DFT results

According to r2SCAN meta-GGA, a Ti$_\text{Nb}$ (q = 0) center in cubic TiNbZn$_4$ (F-43m, No. 216) (24 atoms per supercell) has an avg. 1NN radial relaxation around the defect (+ outward, − inward) of 0.007 angstrom and a displacement d$_{max}$ of the most displaced host atom of 0.033 angstrom.

At the r2SCAN meta-GGA level, a neutral Sr vacancy (16-fold site) in Sr5Al6 (P-6m2) (33-atom cell) shows an avg. 1NN radial relaxation around the defect (+ outward, − inward) of -0.009 angstrom and a displacement d$_{max}$ of the most displaced host atom of 0.326 angstrom.

According to r2SCAN meta-GGA, a K$_\text{Cs}$ (q = 0) center in orthorhombic CsKCdSn (Amm2, No. 38) (32 atoms per supercell) has an avg. 1NN radial relaxation around the defect (+ outward, − inward) of -0.046 angstrom and a displacement d$_{max}$ of the most displaced host atom of 0.254 angstrom.

At the r2SCAN meta-GGA level, an Al$_\text{P}$ (q = 0) center (site 3 of 4) in orthorhombic In$_5$AlP$_6$ (Pmm2, No. 25) (24 atoms per supercell) shows an avg. 1NN radial relaxation around the defect (+ outward, − inward) of 0.093 angstrom and a displacement d$_{max}$ of the most displaced host atom of 0.125 angstrom.

At the r2SCAN meta-GGA level, a V$_\text{Y}$ (q = 0) center (next to 4 S and 2 Te) in triclinic Y$_3$Te$_2$S$_2$ (P-1, No. 2) (35 atoms per supercell) shows an avg. 1NN radial relaxation around the defect (+ outward, − inward) of 0.073 angstrom and a displacement d$_{max}$ of the most displaced host atom of 0.189 angstrom.

At the r2SCAN meta-GGA level, a neutral Al-on-Cu antisite in Hf3RhCu2Al3 (P31m) (54-atom cell) shows an avg. 1NN radial relaxation around the defect (+ outward, − inward) of 0.057 angstrom and a displacement d$_{max}$ of the most displaced host atom of 0.086 angstrom.

At the r2SCAN meta-GGA level, a Cr$_\text{Nb}$ (q = 0) center in rhombohedral Nb$_2$Cr$_3$Si (R-3m, No. 166) (24 atoms per supercell) shows an avg. 1NN radial relaxation around the defect (+ outward, − inward) of -0.015 angstrom and a displacement d$_{max}$ of the most displaced host atom of 0.043 angstrom.

At the r2SCAN meta-GGA level, a V$_\text{Cd}$ (q = 0) center in orthorhombic ordered Mg$_{0.5}$Cd$_{0.5}$Te (Pmn2$_1$, No. 31) (32 atoms per supercell) shows an avg. 1NN radial relaxation around the defect (+ outward, − inward) of -0.197 angstrom and a displacement d$_{max}$ of the most displaced host atom of 0.249 angstrom.

At the r2SCAN meta-GGA level, a V$_\text{Zn}$ (q = 0) center (site 3 of 7) in monoclinic Zn$_7$S$_5$Te$_2$ (Cm, No. 8) (28 atoms per supercell) shows an avg. 1NN radial relaxation around the defect (+ outward, − inward) of -0.080 angstrom and a displacement d$_{max}$ of the most displaced host atom of 0.236 angstrom.

At the r2SCAN meta-GGA level, a V$_\text{Y}$ (q = 0) center (next to 2 As, 3 Bi and 1 Sb) in triclinic Y$_6$As$_2$SbBi$_3$ (P-1, No. 2) (36 atoms per supercell) shows an avg. 1NN radial relaxation around the defect (+ outward, − inward) of -0.025 angstrom and a displacement d$_{max}$ of the most displaced host atom of 0.177 angstrom.

According to r2SCAN meta-GGA, a V$_\text{Pd}$ (q = 0) center in orthorhombic Ba$_2$PdSn$_3$ (Fmmm, No. 69) (24 atoms per supercell) has an avg. 1NN radial relaxation around the defect (+ outward, − inward) of -0.007 angstrom and a displacement d$_{max}$ of the most displaced host atom of 0.041 angstrom.

According to r2SCAN meta-GGA, a V$_\text{Sb}$ (q = 0) center (site 2 of 4) in tetragonal In$_6$AlSb$_7$ (I-4m2, No. 119) (28 atoms per supercell) has an avg. 1NN radial relaxation around the defect (+ outward, − inward) of -0.238 angstrom and a displacement d$_{max}$ of the most displaced host atom of 1.138 angstrom.

At the r2SCAN meta-GGA level, a neutral As vacancy (next to 3 Al and 1 Ga) in GaAl3PAs3 (P3m1) (32-atom cell) shows an avg. 1NN radial relaxation around the defect (+ outward, − inward) of -0.144 angstrom and a displacement d$_{max}$ of the most displaced host atom of 0.453 angstrom.

At the r2SCAN meta-GGA level, a Se$_\text{Pb}$ (q = 0) center in trigonal MgPb$_2$S$_2$Se (P-3m1, No. 164) (24 atoms per supercell) shows an avg. 1NN radial relaxation around the defect (+ outward, − inward) of 0.029 angstrom and a displacement d$_{max}$ of the most displaced host atom of 0.446 angstrom.

According to DFT (PBEsol), a V$_\text{Ti}$ (q = 0) center in cubic TiCr$_2$Mn (F-43m, No. 216) (32 atoms per supercell) has an avg. 1NN radial relaxation around the defect (+ outward, − inward) of -0.088 angstrom and a displacement d$_{max}$ of the most displaced host atom of 0.136 angstrom.

At the r2SCAN meta-GGA level, a neutral Pb-on-Te antisite in Pb2CdSTe2 (P-3m1) (24-atom cell) shows an avg. 1NN radial relaxation around the defect (+ outward, − inward) of 0.038 angstrom and a displacement d$_{max}$ of the most displaced host atom of 0.168 angstrom.

According to r2SCAN meta-GGA, a neutral O vacancy in Ba2LaFeO6 (Fm-3m) (30-atom cell) (remark: not the ground state) has an avg. 1NN radial relaxation around the defect (+ outward, − inward) of 0.102 angstrom and a displacement d$_{max}$ of the most displaced host atom of 0.350 angstrom.

At the r2SCAN meta-GGA level, a neutral Mg vacancy (site 2 of 3) in SrMg5Y4 (P4/mmm) (40-atom cell) shows an avg. 1NN radial relaxation around the defect (+ outward, − inward) of -0.011 angstrom and a displacement d$_{max}$ of the most displaced host atom of 0.093 angstrom.

At the r2SCAN meta-GGA level, a Sc$_\text{In}$ (q = 0) center (site 2 of 2) in tetragonal Sc$_4$NiIn$_3$ (P4/mmm, No. 123) (32 atoms per supercell) shows an avg. 1NN radial relaxation around the defect (+ outward, − inward) of 0.029 angstrom and a displacement d$_{max}$ of the most displaced host atom of 0.334 angstrom.

At the r2SCAN meta-GGA level, a V$_\text{Ge}$ (q = 0) center in hexagonal SrCu$_3$Ge$_2$ (P6$_3$/mmc, No. 194) (36 atoms per supercell) shows an avg. 1NN radial relaxation around the defect (+ outward, − inward) of -0.094 angstrom and a displacement d$_{max}$ of the most displaced host atom of 0.734 angstrom.

At the r2SCAN meta-GGA level, a V$_\text{C}$ (q = 0) center in hexagonal Ta$_4$SnC$_2$As (P-6m2, No. 187) (32 atoms per supercell) shows an avg. 1NN radial relaxation around the defect (+ outward, − inward) of -0.058 angstrom and a displacement d$_{max}$ of the most displaced host atom of 0.063 angstrom.

According to r2SCAN meta-GGA, a V$_\text{Cu}$ (q = 0) center in tetragonal ScHfCu (I4mm, No. 107) (27 atoms per supercell) has an avg. 1NN radial relaxation around the defect (+ outward, − inward) of 0.026 angstrom and a displacement d$_{max}$ of the most displaced host atom of 0.114 angstrom.

According to r2SCAN meta-GGA, a V$_\text{Si}$ (q = 0) center in orthorhombic Hf$_3$SiC (Cmcm, No. 63) (30 atoms per supercell) has an avg. 1NN radial relaxation around the defect (+ outward, − inward) of -0.001 angstrom and a displacement d$_{max}$ of the most displaced host atom of 0.101 angstrom.

At the r2SCAN meta-GGA level, a V$_\text{K}$ (q = 0) center (site 2 of 3) in rhombohedral K$_5$F$_4$Cl (R-3m, No. 166) (40 atoms per supercell) shows an avg. 1NN radial relaxation around the defect (+ outward, − inward) of 0.142 angstrom and a displacement d$_{max}$ of the most displaced host atom of 0.227 angstrom.